According to HSE06@PBE, BiS2Tl (R-3m, No. 166) (-0.75% (0001) biaxial strain) has a calculated min. direct gap of 0.940 eV. Experiment gives unstrained BiS2Tl (R-3m) a band gap of 0.4 eV. According to PBE0, ordered AlP0.5As0.5 (P-4m2, No. 115) ([100]–[001] shear strain: +1.8%) has a calculated min. direct gap of 2.817 eV. At the PBE+D3(BJ) level, berlinite AlO4P shows a calculated min. direct gap of 5.668 eV. According to DFT-PBE, AgAlSSe (Cc, No. 9) (+1.5% (010) biaxial strain) has a calculated min. direct gap of 1.399 eV. According to HSE06@PBE, MgN8Si2Sn2Zn3 (C2, No. 5) has a calculated min. direct gap of 2.753 eV. At the DFT (LDA) level, AlGa2In3P6 (C2, No. 5) shows a calculated min. direct gap of 1.097 eV. At the DFT-HSE06 level, Al2BiLaO6 (P4/mmm, No. 123) shows a calculated min. direct gap of 4.632 eV. At the GLLB-SC level, a 2D sheet of Al2ClN (+1.5% in-plane biaxial strain) shows a calculated min. direct gap of 4.626 eV.